Calculated properties

Al5Sb3As2 [Cm]
functional: rVV10
calculated energy gap: 1.1 eV

Zr$_{2}$Zn$_{2}$GaGe [P$\bar{6}$m2, No. 187]
functional: HSE06
calculated energy gap: 0.0 eV

Heusler TiFe2Sn [Fm-3m], +5.4% shear strain between [001] and [110]
functional: HSE06
calculated energy gap: 1.3 eV

Ir$_{2}$BiSbP$_{2}$ [P2$_{1}$, No. 4]
functional: HSE12
calculated energy gap: 1.0 eV

KCaAs [P4/nmm], on the lattice of KCaP
functional: HSE06
calculated energy gap: 2.4 eV

InPbTe [R$\bar{3}$m, No. 166], at the lattice parameters of InGeTe
functional: rVV10
calculated energy gap: 0.0 eV

FrYSe$_{2}$ [R$\bar{3}$m, No. 166], uniaxially strained by +1.6% along [11$\bar{2}$0]
functional: mBEEF
calculated energy gap: 2.6 eV

Cs$_{2}$PdBr$_{4}$ [I4/mmm, No. 139]
functional: PBEsol
calculated energy gap: 1.5 eV